Calculated properties

CoPtNi2Al4 (P4mm, #99) | r²SCAN | formation energy from the elements: -0.72 eV/atom
Cd5BeS5Te (P3m1, #156) | GGA-PBEsol | formation energy from the elements: -0.54 eV/atom
Zr2Cr2AlC3 (P63/mmc, #194) | GGA-PBEsol | formation energy from the elements: -0.44 eV/atom
TiMnIrRu (P42/mmc, #131) | GGA-PBEsol | formation energy from the elements: -0.45 eV/atom
Cu3NbSe4 (I-42m) | GGA-PBEsol | formation energy from the elements: -0.31 eV/atom
CrS2 (P-3m1) | LDA (remark: doubtful: it includes the strain energy of another functional's geometry) | formation energy from the elements: -0.83 eV/atom
La6CoSn2 (P-62m, #189) | HSE | formation energy from the elements: -0.42 eV/atom
Ag2S3 (Immm) | rev-vdW-DF2 (remark: doubtful: it includes the strain energy of another functional's geometry) | formation energy from the elements: 0.17 eV/atom